Formula, Symmetry, System, Functional, Remark, "Distance from the F atom to its nearest neighbour, In (charge +1) [Å]"
bixbyite In2O3, Ia-3, F_i, DFT-r2SCAN, the guest may have taken a host atom's site, 2.23